According to PBE with spin-orbit coupling, by independent particles and with the shift to HSE06's gap, Rb2AgIrCl6 in Fm-3m (gap: HSE06, wavelength: 589, thickness: 500) has an IPA optical dielectric constant including spin-orbit interaction of 4.24. At the PBE with spin-orbit coupling, by independent particles and with the shift to HSE06's gap level, Cu2GaS2Br in I-4m2 (gap: HSE06, wavelength: 589, thickness: 500) shows an IPA optical dielectric constant including spin-orbit interaction of 6.60.